Calculated properties

formula  method  conduction band offset of Ga0.75Al0.25As with respect to Ga0.9375In0.0625As [eV]  valence band offset of Ga0.9375In0.0625As with respect to Ga0.75Al0.25As [eV]  calculated bandgap of Ga0.9375In0.0625As [eV]  calculated bandgap of Ga0.75Al0.25As [eV]
junction between Ga0.9375In0.0625As and Ga0.75Al0.25As on a (001) GaAs substrate  HSE06 + SOC  0.258  0.174  1.19  1.62